Within r²SCAN, Ag<sub>4</sub>AuAl (Cmmm) is found to have an interband ε<sub>2</sub> at 0.5 eV of 85, an interband ε<sub>2</sub> at 0.75 eV of 64, an interband ε<sub>2</sub> at 1 eV of 26, an interband ε<sub>2</sub> at 1.25 eV of 11, an interband ε<sub>2</sub> at 1.5 eV of 8.6 and an interband ε<sub>2</sub> at 2 eV of 5.1. Within r²SCAN, Zr<sub>4</sub>GaC<sub>2</sub>Bi (P-6m2) is found to have a resistivity–mean free path product along the worst axis of 84.1 ×10⁻¹⁶ Ω m².